Simulation summary

Q: What does r²SCAN give for MgTiNb₂ [Fm-3m, No. 225]?
A: The formation energy per atom is 0.3 eV/atom.

Task: estimate the r²SCAN result for AuNbN₂ [R-3m, No. 166].
Answer: formation energy per atom -0.5 eV/atom

Q: What does r2SCAN+rVV10 give for PtSb₂S₄ [P-3m1, No. 164]?
A: The formation energy per atom is -0.2 eV/atom.

Q: What does r2SCAN+rVV10 give for ZrSe₄ [P2₁, No. 4]?
A: The formation energy per atom is -0.9 eV/atom.

Task: estimate the r²SCAN result for SrZnGa2S5 [Cm].
Answer: formation energy per atom -1.2 eV/atom

Task: estimate the r²SCAN result for Li₄RhBeH₄ [P4mm, No. 99].
Answer: formation energy per atom -0.5 eV/atom

Q: What does r²SCAN give for MoMn₂C [Cmcm, No. 63]?
A: The formation energy per atom is 0.0 eV/atom.

Task: estimate the r²SCAN result for MgAl₂SiO₆ [Pnma, No. 62].
Answer: formation energy per atom -3.2 eV/atom